Computed values

When Co2Ni2Ag (R-3m) is calculated with PET-OMat-S (machine-learned potential), the minimum optical phonon frequency ω$_{min}$ at the Γ point (imaginary modes negative) is 59.09 cm^-1.

We ran PET-OMat-S (machine-learned potential) on TiWO$_5$ (Pmc2$_1$, #26) and found that its minimum optical phonon frequency ω$_{min}$ at the Γ point (imaginary modes negative) is 31.74 cm^-1.

We ran PET-OMat-S (machine-learned potential) on Nb$_4$C$_3$Ge (P6$_3$/mmc, #194) and found that its minimum optical phonon frequency ω$_{min}$ at the Γ point (imaginary modes negative) is 58.33 cm^-1.

We ran PET-OMat-S (machine-learned potential) on MoNiSi (F$\bar{4}$3m, #216) and found that its minimum optical phonon frequency ω$_{min}$ at the Γ point (imaginary modes negative) is 222.4 cm^-1.